| crystal | system | functional | remark | spin population summed over all Hf atoms [electrons] | spin population summed over all Mo atoms [electrons] | spin population summed over all O atoms [electrons] |
|---|---|---|---|---|---|---|
| m-hafnia | Mo interstitial (Moᵢ), charge -3, spin 1/2, about C1 symmetry | PBEsol on HSE06 geometries | this charge is never the stable one | 0.23 | 0.46 | 0.31 |